crystal; space group; case; functional; remark; result
bare Rh(111); -; ordered monolayer of the thiol C12H10S (R-SH → RS* + ½ H2, R = biphenyl-4-yl), 3.22 molecules per nm², 1 per cell; rev-vdW-DF2; "this kind of calculation missed its lab check; such tilts were far too large"; polar angle of the tail axis measured from the substrate normal 47 °
the product complex of the gas-phase protolysis Co(CH2CHCH2)(CO)3 + H2O2 → Co(OOH)(CO)3 + CH3CHCH2; -; singlet; ωB97X-D3(BJ); -; "d(H–C) for the bond formed by the reaction 1.10 angstrom; Mayer bond order for the hydrogen–carbon bond established in the course of the reaction 0.96"
α-cristobalite SiO2(101) with a single-silanol density of 4.9 nm⁻²; -; "reaction O-AlEt2* + N2H4 → O-AlEt(NHNH2)* + C2H6 (co-reactant's ligand exchange; following O-H* + AlEt3 → O-AlEt2* + C2H6; the grafted Al is bonded to one O and one OH of the surface), calculated in a cell of 1.63 square nanometers"; transition-state theory on HSE06-D3(BJ)//r2SCAN+rVV10 with a CCSD(T) cluster correction; r2SCAN+rVV10 missed its lab check on barriers; "log10 k for the surface reaction of the adsorbed reactant (k in s⁻¹, 100 °C) 0.0; log10 k for the surface reaction of the adsorbed reactant (k in s⁻¹, 200 °C) 2.6; log10 k for the surface reaction of the adsorbed reactant (k in s⁻¹, 300 °C) 4.3; log10 k for the surface reaction of the adsorbed reactant (k in s⁻¹, 400 °C) 5.5"
O vacancy near the amorphous SiO2/β-Ga2O3(-201) interface; -; 2.9 Å into the β-Ga2O3 layer from interface 1, site with 4 gallium neighbours; DFT-HSE06; "one site in one model; a metastable level; this method missed its lab check; includes rebonding"; "vertical level above valence band of β-Ga2O3 (charge +1 to 0) 4.08 eV; Franck-Condon relaxation energy in charge state 0 after the vertical transition from +1 1.57 eV; vertical level above valence band of β-Ga2O3 (charge 0 to +1) 0.66 eV; Franck-Condon relaxation energy in charge state +1 after the vertical transition from 0 1.86 eV; mass-weighted distortion ΔQ (+1/0) 9.3 amu^½ Å"
gaseous TeOBr2; -; name: dibromooxotellurium; binary-encounter-Bethe (BEB) theory on G0W0 levels//ωB97X-D3(BJ); not checked against measurements; "electron-impact ionisation rate coefficient for Maxwellian electrons at kT = 2 eV 3.9e-16 m³/s; electron-impact ionisation rate coefficient for Maxwellian electrons at kT = 3 eV 3.4e-15 m³/s; electron-impact ionisation rate coefficient for Maxwellian electrons at kT = 5 eV 2.2e-14 m³/s; electron-impact ionisation rate coefficient for Maxwellian electrons at kT = 10 eV 1.1e-13 m³/s"
near-interface V_Ga at HfO2/GaAs(110); -; d = 1.1 Å from interface 2 on the GaAs side, lower GaAs (110) face contacting HfO2, 3×As + 1×O coordination; DFT-HSE06; "one site in one model; a metastable level; includes a wider rearrangement of the stack; not converged with the cell's size; this method missed its lab check"; "-2/-3 trap level above the GaAs valence band edge 0.33 eV; energy from the -2/-3 defect transition level up to the GaAs CBM 0.92 eV; ε(-2/-3) − E_VBM, a-HfO2 3.44 eV; E_CBM(a-HfO2) − ε(-2/-3) 2.11 eV"
cubic niobium (Nb); Im-3m, no. 229; substitutional In on the Nb site at the 1/2⟨111⟩ screw dislocation, b = 1/2⟨111⟩, ξ ∥ ⟨111⟩, defect repeated periodically every 8.5 Å along the line; DFT-PBEsol; -; "bulk value of the shortest In bond length 2.88 angstrom; q_Löwdin(In), bulk -0.76 e"
α-AlF3(01-12) at its sixfold site; -; reaction AlBr2* + F* → Al vacancy + AlFBr2(g) at a top Al atom (originally bonded to 6 F), 1.92 nm² cell; ωB97M-V//r2SCAN+rVV10; "not checked against measurements; a state may be metastable"; etch product desorption energy 4.77 eV
clean m-HfO2(001); -; Cl atom (bonded to Hf, and to 2 Hf of the surface) of intact adsorbed HfCl4, surface concentration Γ = 0.95 nm⁻²; HSE06 ΔSCF on r2SCAN+rVV10 geometries; "its lab check passed, but had no case like this; the surface is metastable, as it has a lower form; partly dissociated, with a bond stretched by over 18%; a bond of the surface opens"; Cl 2p3/2 binding energy (referenced to the vacuum level of the adsorbate-free surface, calibrated to one measured line) 205.04 eV
formation of V(SiClF2)Cl3 from VCl4 and SiF2 via gas-phase insertion; -; -; CCSD(T)//ωB97X-D3(BJ); "the same calculation in ωB97M-V missed its lab check on activation energies; its basis overbinds saddles with such heavy atoms, so the barrier is probably too low"; H(TS) − H(separated reactants) at 298 K on the doublet (S = 1/2) surface 0.3 kJ mol⁻¹
4H-silicon carbide; -; point defect As_C, 4H, C(h) site, q = +1; HSE06 (partly with r2SCAN force constants) + T-matrix; "not checked against measurements; the defect's scattering is probably a little low; a charged defect's resonance can depend on the cell's size"; lowest resonance frequency in phonon scattering from the phase shifts, including broad resonances 5.5 THz
orthorhombic antipolar Hf0.75Zr0.25O2 (space group No. 61, Pbca) containing titanium on 3.12% of its cation sites; -; zero pressure, one Hf23Zr8TiO64 SQS; DFT-r2SCAN; not checked against measurements; "shortest axis of the pseudocubic unit cell 5.007 angstrom; intermediate pseudocubic lattice parameter 5.064 angstrom; longest pseudocubic lattice parameter 5.231 angstrom"